Simulation summary

We ran r²SCAN on Ca4ZnO5 [C2/m] and found that its formation energy from the elements is -2.8 eV/atom.
When Na2CaBi2Nb4O15 [Cmc2_1] is calculated with r²SCAN, the formation energy from the elements is -2.6 eV/atom.
When Sc2SnO2 [I4/mmm] is calculated with r2SCAN+rVV10, the formation energy from the elements is -2.7 eV/atom.
We ran HSE06 on CaB2C6 [Fmm2] and found that its formation energy from the elements is -0.2 eV/atom.
When TiWNi6 [Pmm2] is calculated with r²SCAN, the formation energy from the elements is -0.3 eV/atom.
We ran r2SCAN+U on K2MoF5 [C2/c] and found that its formation energy from the elements is -3.0 eV/atom.
When In3Se4 [R-3m] is calculated with r2SCAN+rVV10, the formation energy from the elements is -0.7 eV/atom.
When W3P [I-42m] is calculated with r²SCAN, the formation energy from the elements is -0.1 eV/atom.
When RbBaBr3 [R3c] is calculated with r2SCAN+rVV10, the formation energy from the elements is -2.2 eV/atom.
We ran r²SCAN on PdSi64 [P-43m] and found that its formation energy from the elements is 0.0 eV/atom.
When Ba3Hf2O7 [I4/mmm] is calculated with r2SCAN+rVV10, the formation energy from the elements is -3.6 eV/atom.
When Li3Cu3Ga2 [R3m] is calculated with r²SCAN, the formation energy from the elements is -0.2 eV/atom.
We ran rev-vdW-DF2 on Nd2Cu2Hg [P4/mbm] and found that its formation energy from the elements is -0.3 eV/atom.
We ran r2SCAN+U on CuHgMn2O6 [C2/m] and found that its formation energy from the elements is -1.4 eV/atom.
We ran r²SCAN on MnFeCo2 [P4/mmm] and found that its formation energy from the elements is -0.2 eV/atom.
We ran r²SCAN on NiZnSb [F-43m] and found that its formation energy from the elements is -0.2 eV/atom.
We ran r²SCAN on KPd4Tl6 [I-42m] and found that its formation energy from the elements is -0.2 eV/atom.
When Ti3Al2 [R-3m] is calculated with r²SCAN, the formation energy from the elements is -0.4 eV/atom.
We ran r2SCAN+rVV10 on V7Ge [Im-3m] and found that its formation energy from the elements is -0.2 eV/atom.
We ran r2SCAN+rVV10 on NbTe4Br [C2/c] and found that its formation energy from the elements is -0.4 eV/atom.
We ran r²SCAN on Sc4ZnIn3 [P4/mmm] and found that its formation energy from the elements is -0.5 eV/atom.
We ran r2SCAN+rVV10 on PbSiTe2 [Pm] and found that its formation energy from the elements is -0.1 eV/atom.
We ran r2SCANh on RbPrO2 [R-3m] and found that its formation energy from the elements is -2.8 eV/atom.
We ran r²SCAN on Y3Au4Zn2 [Amm2] and found that its formation energy from the elements is -0.8 eV/atom.
When Ca2Ta15O32 [R-3] is calculated with r²SCAN, the formation energy from the elements is -3.0 eV/atom.
When ordered Hg0.25Zn0.75Se [Pmn2_1] is calculated with r2SCAN+rVV10, the formation energy from the elements is -0.7 eV/atom.
In experiments on CdTe (F-43m), the formation enthalpy is -24.33 kcal/mol (ZnS type, 298 K). We ran r²SCAN on zinc-blende CdTe [F-43m] and found that its formation energy from the elements is -0.6 eV/atom.
When TiMoB [Cmcm] is calculated with r²SCAN, the formation energy from the elements is -0.6 eV/atom.
As measured, MgO (Fm-3m) has a formation enthalpy of -601.7 kJ/mol, or -3.1181 eV/atom (298.15 K, coarse-grained). When rock-salt MgO is calculated with r2SCAN+U+rVV10, the formation energy from the elements is -3.1 eV/atom.
When Ba5Sb3 [P63/mcm] (no spin) is calculated with r²SCAN, the formation energy from the elements is -1.2 eV/atom.
When ordered Ga0.5Al0.5N [Pna2_1] is calculated with HSE06, the formation energy from the elements is -1.0 eV/atom.
When CaNi2Cu3 [Cmmm] is calculated with r²SCAN, the formation energy from the elements is -0.1 eV/atom.